Calculated properties

Pb2CdSeTe2 (P3m1), (11-20) slab, 6.6 Å film
functional: PBEsol
ionization energy: 4.74 eV

Zr2O (Pnnm), (010) surface, 8.5 Å film
functional: HSE06
density of states within about 0.2 eV of the Fermi level: 0.850 states/eV per atom